First-principles data

[r2SCAN+rVV10] clean (0001) surface of ruthenium, Hf atom (in C11H13Hf; bonded to H and 11 C, and to 2 Ru of the surface) of reacted HfCp2Me2 (split into C11H13Hf (on Ru) and CH3 (on Ru)), coverage 0.99 per nm² (remark: other products may be lower): Hf-H bond distance = 2.20 Å, shortest Hf–C bond length = 2.51 Å, longest Hf–C bond = 2.66 Å, minimum Hf–Ru bond distance to the substrate = 2.72 Å, distance from Hf to the farthest surface Ru atom bonded to it = 2.81 Å, height above the topmost non-hydrogen atom of the adsorbate-free surface = 2.4 Å